Calculated properties

Task: estimate the DFT (r2SCAN) result for Sr2CN2ClBr [Cm].
Answer: enthalpy of formation -1.77 eV atom⁻¹

Q: What does r²SCAN+SOC give for CuAu₂Ta [P4/mmm] (remark: doubtful: it includes the strain energy of another functional's geometry)?
A: The enthalpy of formation is -0.08 eV atom⁻¹.

Q: What does DFT (r2SCAN) give for RbCsH₂Br₃Cl [C2]?
A: The enthalpy of formation is -1.32 eV atom⁻¹.

Q: What does MACE-MPA-0 (machine-learned potential) give for MnN [I4/m]?
A: The enthalpy of formation is -0.30 eV atom⁻¹.

Q: What does MACE-MPA-0 (machine-learned potential) give for Cu₄Pt₅Co [P4/mmm]?
A: The enthalpy of formation is -0.14 eV atom⁻¹.

Task: estimate the DFT (r2SCAN) result for GaCuTeS [Cc].
Answer: enthalpy of formation -0.50 eV atom⁻¹

Task: estimate the DFT (PBEsol) result for Pt₄Co₃Mo₂ [C2/m].
Answer: enthalpy of formation -0.19 eV atom⁻¹

Task: estimate the rev-vdW-DF2 result for Sc2In4TeS7 [Pm].
Answer: enthalpy of formation -0.99 eV atom⁻¹

Task: estimate the DFT (r2SCAN) result for W₁₃Nb₃ [Amm2].
Answer: enthalpy of formation -0.05 eV atom⁻¹

Task: estimate the DFT (LDA) result for Co4Pd [P-3m1] (remark: doubtful: it includes the strain energy of another functional's geometry).
Answer: enthalpy of formation 0.10 eV atom⁻¹

Q: What does PET-OMat-S (machine-learned potential) give for CdK₂GeSe₂S₂ [C2]?
A: The enthalpy of formation is -0.83 eV atom⁻¹.

Q: What does optPBE-vdW give for V₅Nb₅TiTa [P2/m]?
A: The enthalpy of formation is 0.08 eV atom⁻¹.

Q: What does SevenNet-l3i5 (machine-learned potential) give for Au₂Rb₄O [C2/m]?
A: The enthalpy of formation is -0.60 eV atom⁻¹.

Task: estimate the PET-MAD-S 1.6 (machine-learned potential) result for In₂PdSc [C2/m].
Answer: enthalpy of formation -0.63 eV atom⁻¹

Task: estimate the hybrid DFT (HSE06) result for InCuY₄ [P2₁/m] (remark: doubtful: it includes the strain energy of another functional's geometry).
Answer: enthalpy of formation -0.31 eV atom⁻¹

Task: estimate the hybrid DFT (HSE06) result for Pt₃PdCo₈Ni₄ [P3m1].
Answer: enthalpy of formation -0.20 eV atom⁻¹

Task: estimate the DFT (r2SCAN) result for GaTiO₃ [R3c].
Answer: enthalpy of formation -2.54 eV atom⁻¹

Q: What does PET-MAD-S 1.6 (machine-learned potential) give for Sc2SbSe [Pmmn]?
A: The enthalpy of formation is -1.47 eV atom⁻¹.

Q: What does r²SCAN+SOC give for PtPd₅Ge₃ [Amm2]?
A: The enthalpy of formation is -0.51 eV atom⁻¹.

Task: estimate the DFT (PBEsol) result for Cu4Sn3Pb5 [P-43m].
Answer: enthalpy of formation 0.13 eV atom⁻¹

Task: estimate the PET-OMat-S (machine-learned potential) result for Ti4TlIn3Sn4 [Cm].
Answer: enthalpy of formation -0.09 eV atom⁻¹

Task: estimate the N12 result for Sc3RhCo2 [P4/mmm] (remark: doubtful: it includes the strain energy of another functional's geometry).
Answer: enthalpy of formation -0.55 eV atom⁻¹

Task: estimate the OFR2 result for SnPb2Se4 [Cm] (remark: doubtful: it includes the strain energy of another functional's geometry).
Answer: enthalpy of formation -0.40 eV atom⁻¹

Q: What does r²SCAN+D4 give for Cd₄Ca₃ [Immm] (remark: doubtful: it includes the strain energy of another functional's geometry)?
A: The enthalpy of formation is -0.31 eV atom⁻¹.